crystal & symmetry & case & method & remark & E_surf [J/m²] & measured \\
\hline
AgCuAl & Imm2 & (010) surface, 4.8 Å film & PET-OMat-S (machine-learned potential) & - & 1.2 & - \\
ZnHgCdTe3 & P3m1, #156 & (11-20)-oriented surface, film thickness 6.7 Å & PBE+D3(BJ) & doubtful: it includes the strain energy of another functional's geometry & 0.4 & - \\
FeCo & Cmmm, #65 & (100)-oriented surface, film thickness 5.6 Å & PBE & doubtful: it includes the strain energy of another functional's geometry & 2.8 & - \\
SnPb3 & P63/mmc, #194 & (0001)-oriented surface, film thickness 11.3 Å & PBE & doubtful: it includes the strain energy of another functional's geometry & 0.2 & - \\
RuZrN2 & R-3m, #166 & (11-20)-oriented surface, film thickness 9.9 Å & PBE & - & 2.7 & - \\
GeSb2Se4 & R-3m & (11-20) surface, 3.8 Å film & PBEsol & - & 0.1 & - \\
AlRe2B2 & Cmmm, #65 & (110)-oriented surface, film thickness 11.7 Å & LDA & doubtful: it includes the strain energy of another functional's geometry & 3.2 & - \\
low quartz (silica) & - & (0001)-oriented surface, film thickness 5.5 Å & PBE & - & 2.2 & SiO2 (quartz, P3121): mean surface energy = 0.78 J/m² (powder) \\
ordered Hf0.5Ti0.5Si & Pmn21, #31 & (100)-oriented surface, film thickness 5.5 Å & PBE & doubtful: it includes the strain energy of another functional's geometry & 1.8 & - \\
AgCuBr2 & P3m1 & (11-20) surface, 4.2 Å film & PBE & - & 0.0 & - \\
layered perovskite TiLaKO4 & - & (100)-oriented surface, film thickness 3.8 Å & PBEsol & - & 0.7 & - \\
ordered Cd0.5Hg0.5S0.5Te0.5 & R3m, #160 & (11-20)-oriented surface, film thickness 4.4 Å & PBEsol & - & 0.2 & - \\